DFT results

Ga$_3$AlB$_2$N$_6$ (Amm2, no. 38)
functional: rev-vdW-DF2
average electron effective mass: 0.34 m0

M'-yttrium tantalate, +1% uniaxial strain along [010]
functional: PBEsol
remark: doubtful: the k-points may have missed a band edge, or a crossing of bands
average electron effective mass: 1.79 m0